DFT results

| compound | case | method | tellurium–chlorine distance [angstrom] | tellurium–oxygen distance [angstrom] | angle subtended at Te by Cl and O [°] |
|---|---|---|---|---|---|
| gaseous TeCl(OtBu)⁻ | doublet, anion of: (tert-butoxo)chlorotellurium | ωB97X-D3(BJ) | 2.684 | 2.072 | 178 |